Hf on La's site next to interstitial O in hexagonal La2O3 (P-3m1) (charge +2, spin 1/2, about C1 symmetry, nucleus: La with 8 O at 2.34 to 3.03 Å, 2.77 Å from the atom with the most spin) was studied in PBEsol on HSE06 geometries (remark: the isotropic part lacks core polarization), where its isotropic ¹³⁹La hyperfine coupling a equals -12.3 MHz and its axial ¹³⁹La hyperfine coupling b (A∥ = a + 2b) equals -0.81 MHz.